At the DFT-r2SCAN level, monoclinic Sr2ZnTeO6 [C2/m] shows an electronic permittivity of 3.92, a lowest optical vibration at Γ of 58 cm⁻¹, a highest vibration at Γ, with the longitudinal shift of 738 cm⁻¹ and a mean frequency of the polar vibrations of 176 cm⁻¹.